compound & symmetry & case & theory & remark & result \\
\hline
Ba2F6Sr & Immm, No. 71 & - & r²SCAN & - & vibrational contribution to the free energy at 50 K 35 meV per atom; vibrational contribution to the free energy at 100 K 32 meV per atom; vibrational contribution to the free energy at 200 K 16 meV per atom; vibrational contribution to the free energy at 298 K -11 meV per atom; vibrational contribution to the free energy at 600 K -135 meV per atom; vibrational contribution to the free energy at 1000 K -358 meV per atom \\
Au2Cs2S4Sn & Fddd, No. 70 & - & r²SCAN+rVV10 & - & vibrational contribution to the free energy at 50 K 26 meV per atom; vibrational contribution to the free energy at 100 K 18 meV per atom; vibrational contribution to the free energy at 200 K -10 meV per atom; vibrational contribution to the free energy at 298 K -48 meV per atom; vibrational contribution to the free energy at 600 K -210 meV per atom; vibrational contribution to the free energy at 1000 K -483 meV per atom \\
Cl2NbSe2 & P-1, No. 2 & at 600 K & r²SCAN+rVV10 & - & a-axis lattice thermal conductivity 2.4 W/(m·K); κph ∥ b 3.4 W/(m·K); c-axis phonon thermal conductivity kph 0.97 W/(m·K) \\
delta-Y2S3 & P21/m & electrons & r²SCAN + SOC & - & S at carrier concentration 1e+18 cm⁻³ and T = 300 K -466 μV/K; S at carrier concentration 1e+19 cm⁻³ and T = 300 K -271 μV/K; S at carrier concentration 1e+20 cm⁻³ and T = 300 K -102 μV/K; S at carrier concentration 1e+21 cm⁻³ and T = 300 K -24 μV/K \\
bismuth disulfide & P2_1, No. 4 & - & r²SCAN and r²SCAN+rVV10 & signs depend on the cell's orientation & linear EO (Pockels) coefficient r22 -4.50 pm/V; linear EO (Pockels) coefficient r61 -4.26 pm/V; linear EO (Pockels) coefficient r43 -1.94 pm/V; linear EO (Pockels) coefficient r12 -1.79 pm/V; linear EO (Pockels) coefficient r32 -1.52 pm/V; linear EO (Pockels) coefficient r52 -0.01 pm/V \\
TeZr2 & Pnma, No. 62 & - & r²SCAN & without LO-TO splitting & top zone-centre optical mode 230 cm⁻¹ \\
gallium antimonate & P2_1/c, No. 14 & - & r²SCAN & - & single-axis rms displacement u_rms (Ga, 0 K) 0.036 Å; single-axis rms displacement u_rms (Sb, 0 K) 0.027 Å; single-axis rms displacement u_rms (O, 0 K) 0.052 Å \\
AgAlMg2Te4 & I-42m, No. 121 & holes & r²SCAN + SOC & - & (S²σ/τ)_max at room temperature subject to abs(S) ≥ 100 μV/K 8.1 ×10¹⁰ W/(m K² s) \\